Calculated properties

Ba6Au3Sb2As in Immm / LDA (remark: doubtful: it includes the strain energy of another functional's geometry) / mixing enthalpy with respect to Fm-3m Ba2AuSb and Fm-3m Ba2AuAs -0.877 meV/atom